First-principles data

triclinic BiTaO4 by r2SCAN+rVV10 → net moment 0.00 μB/atom
calcio-olivine (Ca2SiO4) by r²SCAN → net moment 0.00 μB/atom